compound; space group; system; theory; remark; surface energy [J/m2]
TiAu₃Zn₂ (110); P4/mmm, tetragonal; thickness t = 10.8 Å; PET-OMat-S (machine-learned potential); -; 1.00
Co₂AuCu₃Sn₆ (112̄0); P312, trigonal; thickness t = 7.0 Å; PET-OMat-S (machine-learned potential); -; 0.76
Al₅As₂Sb₃ (112̄0); R3m, rhombohedral; thickness t = 8.4 Å; PBEsol; -; 0.61
Cd₃Zn₂S₅ (100); C2, monoclinic; thickness t = 17.9 Å; r2SCAN; -; 0.90
FeCo₂ (110); C2/m, monoclinic; thickness t = 6.8 Å; HSE06; doubtful: it includes the strain energy of another functional's geometry; 3.47
Pd₃InSn₂ (110); Cmcm, orthorhombic; thickness t = 12.2 Å; SOGGA; doubtful: it includes the strain energy of another functional's geometry; 1.20
MoPd₅ (010); Cmmm, orthorhombic; thickness t = 5.8 Å; PET-MAD-S 1.6 (machine-learned potential); -; 1.50
Nb4Ru5Zn; P4/mmm; (110) surface, 8.9 Å film; HSE06; doubtful: it includes the strain energy of another functional's geometry; 2.14